First-principles data

According to r2SCAN-D4//ωB97X-D3(BJ), the pre-reaction complex of the gas-phase protolysis W(CH3O)3Cl2 + CH3OH → W(CH3O)4Cl + HCl (S = 1/2) (remark: not checked against measurements; strong spin-orbit coupling is left out) has a ΔH(298 K) relative to separated reactants of -84.7 kJ mol⁻¹.